DFT results

compound, case, functional, remark, vertical level above valence band of orthorhombic Hf0.5Zr0.5O2 (charge -1 to 0) [eV], Franck-Condon relaxation energy in charge state 0 after the vertical transition from -1 [eV], "mass-weighted atomic displacement on charge capture or emission, ΔQ (0/-1) [amu^½ Å]"
hydrogen interstitial near the interface between orthorhombic Hf0.5Zr0.5O2(100) and amorphous SiO2, "d = 2.7 Å from interface 2 into a-SiO2, bonding: 1 O (q = +1), 1 Si + 1 Zr (q = -1)", HSE, one site in one model; a metastable level; its depth differs with its charge; this method missed its lab check; includes rebonding, 0.08, 2.26, 4.9